Computed values

the gas-phase dissociation La(SiMe3)Cl2 → LaCl2 + SiMe3 was studied in r2SCAN-D4//ωB97X-D3(BJ) (remark: not checked against measurements), where its bond dissociation energy (BDE) at 0 K equals 2.14 eV. Within B2GP-PLYP-D3(BJ)//ωB97X-D3(BJ), the gas-phase dissociation ScH(NEtMe)2 → Sc(NEtMe)2 + H (remark: not checked against measurements) is found to have a bond dissociation energy (BDE) at 0 K of 3.10 eV. Within PBE0-D3(BJ)//ωB97X-D3(BJ), the gas-phase dissociation Hf(NHMe)(NMe2)3 → Hf(NMe2)3 + NHMe (remark: not checked against measurements) is found to have a bond dissociation energy (BDE) at 0 K of 4.15 eV. Within CCSD(T)//ωB97X-D3(BJ), the gas-phase dissociation AsH(NEtMe)2 → As(NEtMe)2 + H (remark: not checked against measurements) is found to have a bond dissociation energy (BDE) at 0 K of 2.90 eV. the gas-phase dissociation Ge(Me-amd)2 → Ge(Me-amd) + Me-amd (Me-amd: N,N'-dimethylacetamidinato) was studied in r2SCAN-D4//ωB97X-D3(BJ) (remark: not checked against measurements), where its bond dissociation energy (BDE) at 0 K equals 2.84 eV. the gas-phase dissociation Zr(NHMe)(NMe2)3 → Zr(NHMe)(NMe2)2 + NMe2 was studied in B2GP-PLYP-D3(BJ)//ωB97X-D3(BJ) (remark: not checked against measurements), where its bond dissociation energy (BDE) at 0 K equals 3.84 eV. Within B2GP-PLYP-D3(BJ)//ωB97X-D3(BJ), the gas-phase dissociation As(NEt2)2(OH) → As(NEt2)2 + OH (remark: not checked against measurements) is found to have a bond dissociation energy (BDE) at 0 K of 3.59 eV. the gas-phase dissociation TiCp(OH)2 → TiCp(OH) + OH was studied in CCSD(T)//ωB97X-D3(BJ) (remark: not checked against measurements), where its bond dissociation energy (BDE) at 0 K equals 4.99 eV. the gas-phase dissociation LaH(NMe2)2 → La(NMe2)2 + H was studied in B2GP-PLYP-D3(BJ)//ωB97X-D3(BJ) (remark: not checked against measurements), where its bond dissociation energy (BDE) at 0 K equals 2.78 eV. the gas-phase dissociation LaCl3(PMe3) → LaCl3 + PMe3 was studied in r2SCAN-D4//ωB97X-D3(BJ) (remark: not checked against measurements), where its bond dissociation energy (BDE) at 0 K equals 1.26 eV. Within PBE0-D3(BJ)//ωB97X-D3(BJ), the gas-phase dissociation V(NtBu)I3 → VI3 + NtBu (remark: not checked against measurements; the double hybrid and the other functionals disagree) is found to have a bond dissociation energy (BDE) at 0 K of 3.80 eV. Within B2GP-PLYP-D3(BJ)//ωB97X-D3(BJ), the gas-phase dissociation Mg(EtCp)(NH2) → Mg(NH2) + EtCp (remark: not checked against measurements) is found to have a bond dissociation energy (BDE) at 0 K of 3.51 eV. the gas-phase dissociation SbMe2(NEt2) → SbMe2 + NEt2 was studied in ωB97M-V//ωB97X-D3(BJ) (remark: not checked against measurements), where its bond dissociation energy (BDE) at 0 K equals 2.17 eV. Within CCSD(T)//ωB97X-D3(BJ), the gas-phase dissociation Ir(NMe2)2 → Ir(NMe2) + NMe2 (remark: not checked against measurements) is found to have a bond dissociation energy (BDE) at 0 K of 3.61 eV. the gas-phase dissociation SbPhCl2 → SbPhCl + Cl was studied in CCSD(T)//ωB97X-D3(BJ) (remark: not checked against measurements), where its bond dissociation energy (BDE) at 0 K equals 3.36 eV. the gas-phase dissociation SeH(OSiMe3) → Se(OSiMe3) + H was studied in B2GP-PLYP-D3(BJ)//ωB97X-D3(BJ) (remark: not checked against measurements), where its bond dissociation energy (BDE) at 0 K equals 2.86 eV. Within r2SCAN-D4//ωB97X-D3(BJ), the gas-phase dissociation PtF(acac) → PtF + acac (acac: acetylacetonato) (remark: not checked against measurements) is found to have a bond dissociation energy (BDE) at 0 K of 4.18 eV. the gas-phase dissociation Mn(EtCp)(OH) → Mn(OH) + EtCp was studied in B2GP-PLYP-D3(BJ)//ωB97X-D3(BJ) (remark: not checked against measurements), where its bond dissociation energy (BDE) at 0 K equals 3.24 eV. the gas-phase dissociation NiMe2(tmeda) → NiMe2 + tmeda (tmeda: tetramethylethylenediamine) was studied in r2SCAN-D4//ωB97X-D3(BJ) (remark: not checked against measurements; a ground state's spin is unsure), where its bond dissociation energy (BDE) at 0 K equals 2.03 eV. Within CCSD(T)//ωB97X-D3(BJ), the ZrCl2(NCO) + Cl channel of gas-phase ZrCl3(NCO) dissociation (remark: not checked against measurements) is found to have a bond dissociation energy (BDE) at 0 K of 4.94 eV. Within CCSD(T)//ωB97X-D3(BJ), the gas-phase dissociation TeMe(OSiMe3) → Te(OSiMe3) + CH3 (remark: not checked against measurements) is found to have a bond dissociation energy (BDE) at 0 K of 2.23 eV. Within CCSD(T)//ωB97X-D3(BJ), the gas-phase dissociation FeCpH(CO) → FeCp(CO) + H (remark: not checked against measurements; some of this molecule's thresholds have a large triples correction) is found to have a bond dissociation energy (BDE) at 0 K of 2.37 eV. the gas-phase dissociation RhH(chd) → RhH + chd (chd: 1,3-cyclohexadiene) was studied in CCSD(T)//ωB97X-D3(BJ) (remark: not checked against measurements; some of this molecule's thresholds have a large triples correction), where its bond dissociation energy (BDE) at 0 K equals 2.35 eV. Within B2GP-PLYP-D3(BJ)//ωB97X-D3(BJ), Sb(tBu)Cl2(g) → SbCl2(g) + tBu(g) (remark: not checked against measurements) is found to have a bond dissociation energy (BDE) at 0 K of 2.27 eV.